Calculated properties

Compound	Method	Minimum adatom–Hf distance in the ground-state adsorption geometry [Å]	Adatom z coordinate at its ground-state site, with the clean surface's topmost atom at z = 0 [Å]	Unsigned Hirshfeld spin moment of the adatom in its ground-state adsorption site [μ_B]	E(hcp) − E(fcc) [eV]
one adsorbed Pb atom on an Hf(0001) substrate	PBEsol	3.04	2.43	0.00	-0.130